Computed values

formula & symmetry & system & method & remark & result & measured \\
\hline
CdP$_{2}$O$_{6}$ & P$\bar{3}$1m, no. 162 & - & PET-MAD-S 1.6 (machine-learned potential) & - & B$_{0}$ 183 GPa & - \\
ZnAl5 & P-1 & - & DFT-PBEsol & doubtful: the cells may differ in a second way, such as a distortion that only some of them made, so their differences needn't come from the stated change & λ$_{ep}$ 0.443; conduction-electron mean free path at 300 K 17.14 nm & - \\
Ti$_{3}$Mo$_{5}$ & P$\bar{4}$m2, no. 115 & - & PET-OMAD-S (machine-learned potential) & without LO-TO splitting & highest phonon wavenumber at q = 0 (without LO–TO splitting) 295 cm^-1 & - \\
Rh$_{2}$PdAl & I4/mmm, no. 139 & cell parameters taken from Rh$_{2}$PdSn & DFT-r2SCAN & doubtful & ρ(300 K) 101 micro-ohm cm & - \\
KCaBr$_{3}$ & Cmcm, no. 63 & (001)-plane biaxial strain: -2.25%, cell clamped out of plane & DFT-HSE06 & - & average nearest-neighbor distance 2.956 Å; shortest Ca–X distance (X in the first shell) 2.871 Å; largest Ca–ligand distance in the first coordination shell 2.896 Å & - \\
HfSiO$_{4}$ & P4/nbm, no. 125 & - & DFT-r2SCAN & - & lowest zone-centre optic mode frequency (negative when imaginary) 124.9 cm^-1; orientationally averaged electronic relative permittivity ε$_{r}$,∞ 4.126; n$_{∞}$ (orientational average) 2.031; birefringence (n$_{e}$ − n$_{o}$) -0.067 & HfSiO4 (phase not stated): electronic permittivity 3.8 \\
Ca$_{3}$MgRh$_{4}$N$_{4}$ & I$\bar{4}$2m, no. 121 & - & DFT-PBEsol & - & formation energy from the elements -0.6 eV per atom & - \\
MgHg$_{2}$Zn$_{3}$S$_{6}$ & P3m1, no. 156 & - & DFT-HSE06 & - & calculated lowest direct band-gap energy E$_{dir}$ 1.838 eV; m$_{h}$* (harmonic average over directions) 0.517 m_0 & - \\
Hg2Cd3SSe4 & Imm2 & - & DFT-r2SCAN & - & B$_{0}$ 52 GPa & - \\
Sc6Sn2O & Fm-3m & - & HSEsol & - & DOS near E$_{F}$ (about ±0.2 eV) 0.870 states/eV per atom & - \\
SnGeHfO$_{6}$ & P312, no. 149 & - & DFT-r2SCAN & - & formation energy from the elements -2.3 eV per atom & - \\
Fe$_{8}$SbAs$_{3}$ & I4mm, no. 107 & - & DFT-r2SCAN & - & atomic volume 15 A^3/atom & - \\
La₂LuNSn & P4/mmm & - & DFT-r2SCAN & - & DOS near E$_{F}$ (about ±0.2 eV) 0.801 states/eV per atom; direction-averaged Drude plasma frequency 3.871 eV; in-plane Drude plasma frequency 3.816 eV; ħω_p,c 3.979 eV; direction-averaged ρλ 14.22 10⁻¹⁶ Ω m²; (ρλ)_ab 14.03 10⁻¹⁶ Ω m² & - \\
Fe$_{3}$AlNi$_{2}$ & P3m1, no. 156 & - & DFT (LDA) & - & DOS near E$_{F}$ (about ±0.2 eV) 1.538 states/eV per atom; spin polarization around the Fermi energy 1.56 %; largest single-site spin moment (m$_{max}$) 2.384 Bohr magnetons & - \\
Mo$_{4}$STe$_{7}$ & P3m1, no. 156 & - & rVV10 & - & atomic volume 25 A^3/atom & - \\
Pb3SnO6 & R-3 & - & DFT (LDA) & without LO-TO splitting & highest phonon wavenumber at q = 0 (without LO–TO splitting) 646 cm^-1 & - \\
Ba2LuSbO6 & Fm-3m & - & DSH & - & calculated bandgap energy 6.8 eV & - \\
SrPdRuGe$_{2}$ & I$\bar{4}$m2, no. 119 & - & GAM & - & DOS near E$_{F}$ (about ±0.2 eV) 0.446 states/eV per atom & - \\
AlPdGa & P$\bar{6}$m2, no. 187 & - & DFT-HSE06 & - & DOS near E$_{F}$ (about ±0.2 eV) 0.290 states/eV per atom; average Fermi velocity 7.743 10⁵ m/s & - \\
AuCuHgSnS4 & I-4 & - & PET-OMAD-S (machine-learned potential) & - & lowest zone-centre optic mode frequency (negative when imaginary) -34.44 cm^-1 & - \\
Mg$_{2}$RuCd & Imm2, no. 44 & - & DFT-PBEsol & - & lowest zone-centre optic mode frequency (negative when imaginary) 93.52 cm^-1; λ$_{ep}$ 0.286; conduction-electron mean free path at 300 K 8.447 nm & - \\
Rb2AgNbO4 & I-42m & - & DFT-HSE06 & - & formation energy from the elements -1.8 eV per atom & - \\
Pt$_{6}$SiGe$_{3}$ & C2/m, no. 12 & [100] axis strained uniaxially by -0.8% & PET-OMAD-S (machine-learned potential) & - & ΔE vs. the undeformed cell 0.397 meV/atom; applied uniaxial stress (σ > 0 for tension) -0.991 GPa & - \\
BaSrCrTaO$_{6}$ & F$\bar{4}$3m, no. 216 & - & DFT-PBEsol & not the ground state & net magnetization 0.3 Bohr magnetons per atom & - \\
TaNbRu & Fmm2, no. 42 & - & DFT-r2SCAN & - & mass density 12.57 g/cm^3; average nearest-neighbor distance 2.753 Å; mean separation ⟨d⟩ between tantalum and its 14 closest neighbors 2.964 Å; mean separation ⟨d⟩ between niobium and its 14 closest neighbors 2.968 Å & - \\
B$_{3}$P$_{2}$Sb & Imm2, no. 44 & under 4 GPa pressure & PET-OMat-S (machine-learned potential) & - & atomic volume 13 A^3/atom & - \\
YAgS$_{2}$ & P$\bar{3}$m1, no. 164 & - & DFT (LDA) & - & second-order elastic constant C$_{13}$ 55.67 GPa; second-order elastic constant C$_{33}$ 155.8 GPa; second-order elastic constant C$_{44}$ 10.42 GPa; VRH Poisson's ratio 0.376 & - \\
HfAu$_{2}$Mg & P4/mmm, no. 123 & - & DFT-PBEsol & - & atomic volume 18 A^3/atom & - \\
MgHg$_{2}$SSe$_{2}$ & Cmc2$_{1}$, no. 36 & - & DFT-PBEsol & - & B$_{0}$ 52 GPa & - \\
Ag2LuGaSe2Te2 & C2 & - & MS-PBEl & - & atomic volume 30 A^3/atom & - \\
Sc$_{3}$AgAl$_{3}$Ge$_{2}$ & P$\bar{6}$2m, no. 189 & - & DFT (LDA) & - & atomic volume 17 A^3/atom & - \\
MnFe$_{2}$Hf$_{3}$Sb$_{6}$ & P$\bar{3}$1m, no. 162 & - & DFT-HSE06 & - & DOS near E$_{F}$ (about ±0.4 eV) 0.197 states/eV per atom; alloy formation enthalpy from the P$\bar{3}$m1 parent compounds MnHfSb$_{2}$ and FeHfSb$_{2}$ 200.1 meV/atom & - \\